Task: estimate the rev-vdW-DF2 result for the (100) face of monoclinic Sc3In2N5 (C2/m) (18.6 Å thick film).
Answer: E_vac − E_CBM 3.89 eV

Q: What does DFT-PBEsol give for a two-dimensional crystal of Hf2ZrSe2S4?
A: The E_vac − E_CBM is 5.17 eV.

Task: estimate the LAK result for a two-dimensional crystal of rhombohedral BaSnPCl (R3m) (1L nanosheet) (remark: doubtful).
Answer: E_vac − E_CBM 3.36 eV

Q: What does DFT-r2SCAN give for the (100) face of tetragonal Pb2SSe (P4/nmm) (4.2 Å thick film)?
A: The E_vac − E_CBM is 3.07 eV.

Q: What does DFT-PBEsol give for the (11-20) face of trigonal ScInN2 (P3m1) (5.3 Å thick film)?
A: The E_vac − E_CBM is 3.56 eV.

Q: What does DFT-PBE give for the (010) surface of BiSb3Se3Te3 (Cm) (4.2 Å film)?
A: The E_vac − E_CBM is 3.47 eV.

Q: What does HSE06@PBE give for a two-dimensional crystal of monoclinic BiSbSeTe2 (C2/m) (2 ML)?
A: The E_vac − E_CBM is 4.31 eV.

Task: estimate the DFT (LDA) result for the (110) face of B3 BeTe (6.0 Å thick film).
Answer: E_vac − E_CBM 4.62 eV

Q: What does DFT-PBE give for the (11-20) face of rhombohedral Na3Ag2Cl5 (R-3m) (8.1 Å thick film)?
A: The E_vac − E_CBM is 3.04 eV.

Task: estimate the DFT (LDA) result for the (001) face of karrooite (MgTi2O5) (4.9 Å thick film).
Answer: E_vac − E_CBM 3.52 eV

Q: What does DFT-PBE give for the (11-20) face of trigonal SnSi5 (P3m1) (4.0 Å thick hydrogen-passivated film)?
A: The E_vac − E_CBM is 3.01 eV.

Task: estimate the HSEsol result for the (001) surface of AgReO4 (I41/a) (8.7 Å film).
Answer: E_vac − E_CBM 4.88 eV

Q: What does DFT-r2SCAN give for the (100) face of orthorhombic Sc2GaN3 (Cmc21) (10.7 Å thick film)?
A: The E_vac − E_CBM is 1.70 eV.

Q: What does r2SCANh give for a two-dimensional crystal of monoclinic W2Mo3S3Se7 (Cm) (2 ML) (remark: doubtful)?
A: The E_vac − E_CBM is 3.99 eV.

Task: estimate the DFT-PBEsol result for a sheet of GaTe.
Answer: E_vac − E_CBM 3.90 eV

Task: estimate the r2SCAN+D3(BJ)-ATM result for a sheet of Zr2S2SeTe (Pm) (1 layer).
Answer: E_vac − E_CBM 5.00 eV